Calculated properties

| Crystal | Space group | Case | Method | Remark | Result |
|---|---|---|---|---|---|
| BaMoF₆ | R3̄ | - | MACE-MPA-0 (machine-learned potential) | - | GH 13.44 GPa; Hill Young's modulus EH 34.21 GPa; elastic stiffness c11 41.55 GPa; elastic stiffness c12 10.07 GPa; elastic stiffness c13 22.22 GPa; elastic stiffness c33 34.25 GPa |
| Ba₂PtSi | R3m | neutral Pt monovacancy, 28-atom cell | optB86b-vdW | - | DOS near EF (about ±0.4 eV) 0.802 states/eV per atom |
| ordered Li₄Sn₀.₅Ge₀.₅O₄ | Amm2 | - | rigid-ion Morse (force field) | - | cell volume per atom 10.2 Å^3/atom |
| hilgardite-1A (Ca2H2B5O10Cl) | P1 | neutral H vacancy (site 1 of 2), 40-atom cell, from the pure elements | DFT-r2SCAN | - | energy of formation 2.91 eV |
| Sr₂MgNiIn₆ | P3̄m1 | (101̄0) slab, 17.9 Å film | DFT-r2SCAN | - | avg. NN distance rNN 2.771 Å; slab thickness between the outermost nuclei 16.52 Å; smallest interatomic separation 2.477 Å |
| CaBiS₂Br | C2/m | - | DFT-PBEsol | - | calculated widest band gap in the vicinity of the Fermi level 1.979 eV; calculated ε(lowest unoccupied) − ε(highest occupied) 1.979 eV |
| Y₂Pt₄CuGe₃ | P4̄m2 | neutral native Pt interstitial, 30-atom cell, from the pure elements | DFT-HSE06 | doubtful: it includes the strain energy of another functional's geometry | energy of formation 0.51 eV |
| Sc₂BiSbTe₆ | Cm | nanosheet, 1 layer | HSEsol | - | calculated bandgap energy 1.28 eV |
| Zr₃MoN₆ | Cmc2₁ | - | PET-OMat-S (machine-learned potential) | - | Debye characteristic temperature from elastic data 511.4 K |
| ordered Ta₀.₅Nb₀.₅Ni | Imma | - | DFT (LDA) | doubtful: it includes the strain energy of another functional's geometry | formation energy -0.19 eV/atom |
| Sc₃Au₂Cu | P4/mmm | (101) slab, 12.6 Å film | r2SCAN+SOC | - | work function φ 3.46 eV |
| Mg3Y3AgCuZn | P-6 | neutral Mg-on-Y antisite, 27-atom cell | DFT (LDA) | - | DOS near EF (about ±0.4 eV) 0.771 states/eV per atom |
| ordered Ta₀.₃₇₅Nb₀.₆₂₅Co | Cm | - | r2SCAN+rVV10 | - | DOS near EF (about ±0.4 eV) 0.649 states/eV per atom |
| AlB₂ (aluminium diboride) | P6/mmm | (101̄1) slab, 14.2 Å film | DFT-HSE06 | doubtful: it includes the strain energy of another functional's geometry | surface energy 1.59 J/m2 |
| Ta₂PdS₆ | C2/m | substitutional Br on the S site (site 2 of 3), 1 in 18 | DFT (LDA) | - | DOS near EF (about ±0.4 eV) 0.172 states/eV per atom |
| Mo2CoB2 | Immm | (100) surface, 6.3 Å film | r2SCAN+rVV10 | - | work function φ 4.58 eV |
| Au7Cu2 | P-62m | (10-10) surface, 13.3 Å film | BEEF-vdW | - | calculated bandgap energy 0.00 eV |
| ordered MgTe₀.₅S₀.₅ | Cmmm | - | DD-r2SCANH | - | calculated bandgap energy 3.95 eV |
| Y₃Cu₇Zn₂ | C2/m | substitutional Zr on the Y site (16-fold site), 1 in 9 | DFT-PBEsol | - | DOS near EF (about ±0.4 eV) 0.605 states/eV per atom |
| TiNb | - | (110) film, about 14 Å thick | DFT-r2SCAN | - | DOS near EF (about ±0.2 eV) 1.661 states/eV per atom |
| LaU₃As₄ | Pm3̄m | - | SevenNet-0 (machine-learned potential) | - | formation energy -0.93 eV/atom |
| ordered In₀.₂₅Al₀.₇₅As₀.₇₅Sb₀.₂₅ | Cm | - | DFT-HSE06 | - | formation energy -0.47 eV/atom |
| AuSn₄Sb₃ | Pmn2₁ | substitutional Ga on the Sn site (site 1 of 3), 1 in 16 | DFT-HSE06 | doubtful: it includes the strain energy of another functional's geometry | energy of substitution 0.00 eV |
| ordered ZrSe₀.₅S₀.₅ | Pc | - | DFT-PBEsol | - | spectral reflectance at 589 nm 45.92 %; refractive index at 589 nm 3.324; k at 589 nm 2.426 |